{"formula": "Y2Pt4InAl", "case": "(10-10) film, about 8 Å thick, with Ag for the outermost Pt", "xc": "MS0", "density of states within about 0.2 eV of the Fermi energy [states/eV per atom]": 0.559}
{"formula": "Al5BaZn2", "sg": "Immm", "case": "(100)-oriented surface, d_slab = 10.6 Å", "xc": "r2SCAN+D3(BJ)+SOC", "density of states within about 0.2 eV of the Fermi energy [states/eV per atom]": 0.345}
{"formula": "In5Sn", "sg": "R32", "case": "(10-10)-oriented surface, d_slab = 4.9 Å", "xc": "HSE06 hybrid DFT", "remark": "doubtful", "density of states within about 0.2 eV of the Fermi energy [states/eV per atom]": 0.335}
{"formula": "Co4Ir3", "sg": "R-3m", "case": "(11-20)-oriented surface, d_slab = 6.6 Å", "xc": "DFT (PBEsol)", "remark": "doubtful", "density of states within about 0.2 eV of the Fermi energy [states/eV per atom]": 1.362, "spin polarisation in the vicinity of the Fermi level [%]": -17.55}
{"formula": "HfN4Sc5", "case": "thin film exposing the (100) face, thickness t ≈ 13 Å (ordered-cell indices), In substitution at the outermost Sc sites", "xc": "DFT-LDA", "density of states within about 0.2 eV of the Fermi energy [states/eV per atom]": 0.312}
{"formula": "IrTa3Zr2", "sg": "P63/mmc", "case": "(10-10)-oriented surface, d_slab = 4.8 Å", "xc": "DFT (PBEsol)", "density of states within about 0.2 eV of the Fermi energy [states/eV per atom]": 1.527}
{"formula": "C3Nb2Ta", "sg": "P4/nmm", "case": "(100)-oriented surface, d_slab = 6.3 Å", "xc": "r2SCAN meta-GGA", "density of states within about 0.2 eV of the Fermi energy [states/eV per atom]": 0.408}
{"formula": "AgPdS4", "sg": "P2/c", "case": "(010)-oriented surface, d_slab = 11.6 Å", "xc": "N12", "density of states within about 0.2 eV of the Fermi energy [states/eV per atom]": 0.615}
{"formula": "La3Ta2N6", "sg": "I4/mmm", "case": "(101) surface, 7.9 Å film", "xc": "optB88-vdW", "density of states within about 0.2 eV of the Fermi energy [states/eV per atom]": 0.178}
{"formula": "Hf5NbRu4", "sg": "P4/mmm", "xc": "r2SCAN meta-GGA", "density of states within about 0.2 eV of the Fermi energy [states/eV per atom]": 0.432}
{"formula": "CoGaY", "sg": "P-62m", "case": "(10-10)-oriented surface, d_slab = 17.9 Å", "xc": "BLYP", "density of states within about 0.2 eV of the Fermi energy [states/eV per atom]": 0.823}
{"formula": "NbP3Ta2", "case": "thin film exposing the (10-10) face, thickness ≈ 10 Å, indexed as {11-20} in the underlying hexagonal cell, W substituted for the outermost Ta", "xc": "HSE06 hybrid DFT", "density of states within about 0.2 eV of the Fermi energy [states/eV per atom]": 0.390}
{"formula": "CaRhSb2", "sg": "R3m", "xc": "DFT (PBEsol)", "density of states within about 0.2 eV of the Fermi energy [states/eV per atom]": 0.406, "mean Fermi speed [10⁵ m/s]": 4.943}
{"formula": "AgCuSr", "sg": "I-4m2", "case": "(100)-oriented surface, d_slab = 6.4 Å", "xc": "DFT (PBEsol)", "density of states within about 0.2 eV of the Fermi energy [states/eV per atom]": 0.478}
{"formula": "La3PdZn", "sg": "C2/m", "xc": "SG4", "density of states within about 0.2 eV of the Fermi energy [states/eV per atom]": 0.971}
{"formula": "Au2Cu2SbSn", "sg": "I4mm", "case": "(100)-oriented surface, d_slab = 4.2 Å", "xc": "HSE06 hybrid DFT", "remark": "doubtful", "density of states within about 0.2 eV of the Fermi energy [states/eV per atom]": 0.145}